Simulation summary

Task: estimate the an optimally tuned hybrid (PBE-based, with a spin-orbit correction) result for ZnMo₂O₇ (space group P2₁).
Answer: calculated direct–fundamental bandgap difference (optimally tuned hybrid functional) 0.00 eV

Q: What does the study of doping limits (r2SCAN, against HSE06's band edges) give for Zn2PN3 (space group Cmc21)?
A: The E_CBM − E_pin for n-type doping is 0.74 eV, the p-type pinning energy relative to the VBM is 0.47 eV and the larger of the doping-limit offsets E_C − E_lim(n) and E_lim(p) − E_V is 0.74 eV.